{"compound": "ordered Rb0.5Li1.5S", "space_group": "C2/m", "method": "HSE06", "min. Li–1NN distance [Å]": 2.268, "distance from Li to its farthest first-shell neighbor [Å]": 2.787}
{"compound": "ordered Rb0.5Li0.5HBrCl", "space_group": "C2", "method": "HSE06", "min. Li–1NN distance [Å]": 2.484, "distance from Li to its farthest first-shell neighbor [Å]": 2.519}